[r2SCAN] MgPd2In in P4/mmm (remark: doubtful: the cell and its end members may not have kept one structure): mixing enthalpy with respect to Pm-3m Pd3In and Pm-3m Mg3In = -337.8 meV/atom